At the r²SCAN level, a (112̄3)-oriented surface of TiTaRe₂ [#166] shows a surface energy per unit area of 3.5 J m⁻².
According to r2SCAN+DMFT at 600 K with no U on the anions and a fixed double counting, paramagnetic, from the conductivity under 0.5 eV, Dy₂Fe₂Te [#194] (double counting: fixed, bands: r2scan, kelvin: 600, wavelength: 5000) has a ħω_p (DMFT, σ(ω) integrated from 0 to 0.5 eV) of 2.96 eV.
According to GGA-PBEsol, AlHf₆N₄ [#166] has a bulk elastic modulus of 200 GPa.
According to GGA-PBEsol, LaWB₄ [#55] has a computed bandgap of 0.2 eV.
According to r²SCAN, the (110) surface of YMgScS4 [Imma] has a surface energy per unit area of 0.6 J m⁻².
According to Eliashberg theory (on r2SCAN's linear response, with PBEsol's spin-orbit correction), hexagonal Ta₂N [#162] has a product λ⟨ω²⟩ of EPC constant and mean square phonon frequency of 273 meV² and a logarithmic average phonon frequency ω_log in r2SCAN, including any spin-orbit correction of 16.6 meV.
At the r²SCAN level, the (010) surface of SrB2O4 [Pccn] shows an IP of 6.2 eV.
According to r2SCAN+rVV10, BaWO₃ [#221] has a shear modulus G of 98 GPa and a modulus of elasticity in tension of 253 GPa.